Simulation summary

At the r2SCAN+rVV10 level, La2Pd2O7 [Fd-3m] shows a magnetic moment of 0.00 μB/atom.